Computed values

| formula | space group | case | method | remark | surface energy [J m⁻²] |
|---|---|---|---|---|---|
| ordered Bi₂S₁.₅Te₁.₅ | Cm | (010) face, d_slab = 4.2 Å | DFT-r2SCAN | doubtful: it includes the strain energy of another functional's geometry | 0.22 |
| Zr₄CAs₄ | I4/mmm | (100) face, d_slab = 4.6 Å | PET-OMat-S (machine-learned potential) | - | 0.58 |